Calculated properties

crystal, system, theory, remark, result
scission of chain-like *C6 into *CCCCC and *C on the (111) facet of Ir, chain-C6: a chain of bare carbon atoms, optB88-vdW//rev-vdW-DF2, not checked against measurements, reaction energy for separately adsorbed reactants and products 0.09 eV
CH₂NH(ads) → CH₂(ads) + NH(ads) on Si-terminated t-MoSi₂(112), -, rev-vdW-DF2, not checked against measurements, reaction energy for separately adsorbed reactants and products -0.66 eV
hydrogenated amorphous SiC with 42 atomic percent hydrogen (simulated as Si₄₀C₄₄H₆₀), "reaction Si-CH3 + HF → Si-F + CH4 of one molecule with one Si-CH3 bond, one typical scissile bond (1.88 Å), attack at Si bearing 1 H and 3 C, leaving-group C attached to 3 H and 1 Si at 109°, 111° and 115° to the scissile bond", PBE0-D3(BJ) on r2SCAN+rVV10 geometries, the same calculation in r2SCAN+rVV10 missed its lab check on reaction energies; the glass is a bond-switching model, "ΔE_r (free gas + empty glass → reacted glass + free gaseous byproduct, < 0 if favorable) -1.52 eV"
amorphous SiO2 with 4.1 OH per nm², "reaction phenol → OPh* + H* (by O-H scission, opening one of the surface's Si-O bonds), 1.45 nm² cell", HSE06-D3(BJ)//r2SCAN+rVV10, not checked against measurements; one patch of a glass that a learned potential made; the slab has a lower form, energy of the adsorbed products relative to the separated reactants -0.86 eV